{"compound": "OH-terminated m-HfO2(-111) (terminal OH: 2.3 nm⁻², bridging OH: 2.3 nm⁻²)", "system": "Br atom (in Br3Hf; bonded to Hf, and to Hf of the surface; Br-Hf 2.75 Å, Br-surface Hf 2.88 Å) of the adsorbed product of the step O-H* + HfBr4 → O-HfBr3* + HBr, coverage 0.76 per nm²", "method": "PBEsol ΔSCF on r²SCAN+rVV10 geometries", "remark": "not checked against measurements; the product may have lower forms", "Br 3d5/2 BE shift (reference: Br attached to Hf in HfBr4 vapor) [eV]": -2.43}